With rev-vdW-DF2, we obtain for the reaction Ta((CH3)3CN)(NH3)* → Ta((CH3)3CN)(NH2)* + H* on N-terminated ε-TaN(10-11) a length of the breaking N-H bond in the transition state of 1.33 angstrom, a ν‡ (magnitude of the imaginary frequency, fixed slab) of 1233 cm-1, a total net Bader charge of the adsorbed species in the TS geometry of 0.42 e and an E_ZPE(TS) − E_ZPE(IS) of -0.16 eV. Calculations on rock salt AlN with Zn on 25% of the cation sites and Si on 25% of the cation sites (stress-free, one quasi-random Al24Zn12Si12N48 cell) with r2SCAN+rVV10 (remark: not checked against measurements) yield an a-axis lattice constant of 4.070 angstrom. With r2SCAN on r2SCAN+rVV10 geometries, we obtain for adsorbed atomic O on a-InGaZnO4 (6.9 OH/nm²) (coverage 0.86 × 10¹⁴ cm⁻²) (remark: one small patch, and a learned potential made the glass; the surface is metastable, as it has a lower form; a bond of the surface opens) an adsorbate-induced VL shift vs. the surface before adsorption of 0.17 eV. Calculations on orthorhombic Cu3Ge ((011) surface on top, [100] current flow, single-crystal, purely diffuse surfaces, a the shorter of the a and b axes) with r2SCAN + a Boltzmann size-effect model (remark: not checked against measurements; its bulk resistivity comes from a calculation that missed its lab check) yield a ρ_film (5 nm, 295 K) of 12.9 uOhm cm, a ρ_film (10 nm, 295 K) of 9.63 uOhm cm and a ρ_film (20 nm, 295 K) of 7.84 uOhm cm. Calculations on the perovskite compound BaTiO3 (epitaxial (001) film at -3% misfit strain, P4mm symmetry, apc ≤ bpc, single-domain state at 0 K, strain held fixed) with r2SCAN+rVV10 with PBEsol's Born charges and ε∞ (remark: this method missed its lab check; the cell is polar, so this may be a frozen ferroelectric's response; r2SCAN+rVV10 missed a lab check of how strain shifts anatase's soft mode) yield an out-of-plane induced polarization at 1 MV/cm (softer sense) of 1.59 μC cm⁻² and an ESD (1 MV/cm, field normal to film, softer sense) of 0.80 J/cm³. With PBEsol ΔSCF on r2SCAN+rVV10 geometries, we obtain for a surface O atom (bonded to 2 Hf, and to Al of the adsorbate; level with the adsorbate-free surface's top heavy atom) beside intact adsorbed AlEt3 on bare monoclinic HfO2(-111) (coverage 0.76 per nm²) (remark: its lab check passed, but had no case like this) an O 1s binding energy (referenced to the vacuum level of the adsorbate-free surface, calibrated to one measured line) of 535.28 eV and an O 1s relative binding energy (substrate line set to zero) of -0.37 eV. With ωB97M-V/SMD//B3LYP-D4 with no outer waters, we obtain for the aqueous half-reaction [Sn(H2PO4)(OH)3(H2O)2] + 2 H⁺ + 2 e⁻ ⇌ [Sn(HPO4)(H2O)3] + 2 H2O (ligand, in any protonation state: phosphate) (remark: this method missed its lab check; the method's mean absolute error on like measurements is 0.49 V) an E⁰ vs. standard hydrogen electrode of 0.36 V. Calculations on a C atom (bonded to 3 H and In; one of 3 alike) of intact adsorbed InMe3 on Si(100)-(2×1), with one OH and one H on each dimer, and every OH on the same side of the row (coverage 0.85 per nm²) with r2SCAN ΔSCF on r2SCAN+rVV10 geometries (remark: its lab check passed, but had no case like this) yield a C 1s binding energy (referenced to the vacuum level of the adsorbate-free surface, calibrated to one measured line) of 287.50 eV. With r2SCAN+rVV10//rev-vdW-DF2, we obtain for the reaction AlH3Cl* + RhCl2* → AlH2Cl* + RhHCl2* on the Al/Rh-terminated RhAl(110) surface (remark: the same calculation in rev-vdW-DF2 missed its lab check; only an estimate, as no saddle converged; further bonds break past the saddle) an Ea relative to separately adsorbed reactants of 0.75 eV. Calculations on the reaction O-SiH2I* + O3 → O-SiHI(OOOH)* (oxidant's insertion; following O-H* + SiH2I2 → O-SiH2I* + HI; the grafted Si is bonded to one O of the surface) on hydroxylated α-cristobalite SiO2(101) with 4.9 single silanols per nm² (1.63 nm² surface cell) with r2SCAN+rVV10 (remark: not checked against measurements) yield a binding energy before reaction (negative if bound) of -0.41 eV and a reaction energy from separated reactants to product of -3.81 eV. With DFT-r2SCAN, we obtain for the Ni_Cu defect in Cu (Fm-3m) (periodic simulation cell of 108 sites) a Ni Bader charge of -0.06 e, a minimum Ni-Cu distance of 2.52 angstrom, a distance of the nickel atom from its nominal lattice position of 0.00 angstrom, a number of nearest neighbors of the Ni atom of 12, a relaxation volume ΔV_rel of -1.1 Å³ and a mean diagonal elastic dipole component (P11 + P22 + P33)/3 of -1.1 eV. Calculations on H_ad–Cr_W complex, free-standing 2H-phase WSe2 single layer with r2SCAN+rVV10 (remark: the same atoms are lower as another defect; not checked against measurements) yield a formation energy when neutral (from bcc Cr, H2 gas and bcc W) of 1.57 eV. With DFT-r2SCAN, we obtain for Ar bound to a monovacancy in Rh (Fm-3m) (Ar in 12-fold Rh coordination) a minimum Ar-Rh distance of 2.77 angstrom and an off-center displacement of Ar from the vacancy at the nearest ideal Rh site of 0.00 angstrom. With harmonic transition-state theory on rev-vdW-DF2, we obtain for the reaction Ru(acac)* + H* → Ru* + Hacac* on Ru(10-11) (Hacac: acetylacetone (enol), acac: acetylacetonate) (remark: this method missed its lab check on barriers; close to its periodic image, so may depend on the cell's size; the saddle is only one stage's, and another may be higher; DFT didn't follow the whole path) a common logarithm of the rate constant of the forward reaction in s⁻¹ per site, at 200 °C and unit coverages of -3.3, a common logarithm of the rate constant of the forward reaction in s⁻¹ per site, at 300 °C and unit coverages of -0.4, a common logarithm of the rate constant of the forward reaction in s⁻¹ per site, at 400 °C and unit coverages of 1.6 and a log10(k_rev/s⁻¹) at 300 °C, per site at unit coverages of 6.2. With HSE06-D3(BJ)//r2SCAN+rVV10, we obtain for the reaction NH2(g) + H* → NH3(g) (abstraction by a radical) at a surface Si atom on hydrogen-terminated 4H-SiC(0001) surface (0.98 nm² supercell) (remark: its k-points omit Γ, so the gap may be too wide) a slab LUMO energy relative to vacuum after the reaction step (any gaseous product removed) of -3.38 eV. Calculations on the band of the C-H stretch of CH bonded to two C (the lower in wavenumber of 2 such; 2 modes per cell) at the reacting site after the step O-H* + Hf(MeCp)2Me(OMe) → O-Hf(MeCp)2(OMe)* + CH4 on hydroxylated (0001) surface of α-Al2O3 at a bridging OH coverage of 15.3 nm⁻² (cell area 1.4 nm²) with r2SCAN+rVV10 (remark: such values missed their lab check in r2SCAN+rVV10; the product may have lower forms) yield a harmonic frequency ω of the band's lowest-frequency mode of 3161 cm-1, a max. harmonic freq. in the band of 3180 cm-1, an ω_harm for an E-field along the surface normal of 3176 cm-1 and a harmonic vibrational frequency (E ∥ surface) of 3170 cm-1. With HSE06 on r2SCAN geometries, we obtain for an O atom (bonded to 2 In and 2 Zn at 1.96 to 2.23 Å) in amorphous In-Ga-Zn oxide (In:Ga:Zn = 3:1:1) (defect-free, quenched sample 2) (remark: such values missed their lab check; a learned potential made the glass) a ¹⁷O quadrupolar coupling constant C_Q of 3.18 MHz. Calculations on the gas-phase reaction CuCp(SMe2) → CuCp + Me2S with CCSD(T)//PBE0-D3(BJ) yield a reaction enthalpy for bond cleavage at 298 K of 173.3 kJ/mol. With r2SCAN+rVV10, we obtain for O-doped wurtzite Al0.75Sc0.25N with O on 6.25% of anion sites and charge-compensating vacancies on 2.08% of cation sites (no applied stress, one SQS realization with cell contents Al35Sc12N45O3) an effective coordination number of Al of 4.0, a mean Al bond length of 1.895 angstrom, an effective coordination number of Sc of 4.1, a mean Sc bond length of 2.073 angstrom, an effective coordination number of N of 3.8 and a mean N bond length of 1.927 angstrom. Calculations on the surface reaction Al(CH3)2Cl_ads → Al(CH3)Cl_ads + CH3_ads at the Al/Ni-terminated (110) surface of NiAl with optB88-vdW//rev-vdW-DF2 (remark: this method puts whole depositions too far uphill) yield a ΔE_rxn (species adsorbed separately) of 0.18 eV. With r2SCAN+rVV10//rev-vdW-DF2, we obtain for the reaction SiIN(C(CH3)(NCH3))(CH3)* → Me-amd* + SiI* on Si-terminated CoSi2(111) (Me-amd: N,N'-dimethylacetamidinate) (remark: the same calculation in rev-vdW-DF2 missed its lab check) a transition-state energy relative to the adsorbed reactant of 1.12 eV. With r2SCAN+rVV10//rev-vdW-DF2, we obtain for the reaction SiCH3* → CH3* + Si* on Si-terminated TaSi2(10-12) (remark: the same calculation in rev-vdW-DF2 missed its lab check) a transition-state energy relative to the adsorbed reactant of 1.75 eV. With CCSD(T)//ωB97X-D3(BJ), we obtain for gaseous IrOCl2 (name: dichlorooxoiridium) (remark: not checked against measurements) a vertical ionization potential of 9.65 eV, an adiabatic ionization energy of 9.58 eV, an adiabatic electron affinity (EA_a) of 2.80 eV and a vertical detachment energy (VDE) of the anion of 3.25 eV. With PBEsol on rescaled r2SCAN geometries, we obtain for a free-standing 1.07 nm diameter [100] nanowire of Au (Fm-3m) (21 atoms per repeat, 300 K, current along the wire) (remark: not checked against measurements) a G_ball (ΔEF = -0.2 eV) of 9.96 G₀, a G_ball (ΔEF = -0.1 eV) of 10.3 G₀, a G_ball (ΔEF = +0.1 eV) of 11.7 G₀ and a G_ball (ΔEF = +0.2 eV) of 11.7 G₀.